Crystal & System & Theory & Remark & log10 of the equilibrium site occupancy (fraction of sites) by the intact molecule at 250 °C, neglecting reactions \\
\hline
a-Si3N4 with 4.3 NH2/nm² and 4.3 NH/nm² & triisobutylaluminium adsorbed, cell footprint 2.33 nm², gas pressure set to 10 Pa & transition-state theory on ωB97M-V//r2SCAN+rVV10 & not checked against measurements; one patch of a glass that a learned potential made; the slab has a lower form & 0.0 \\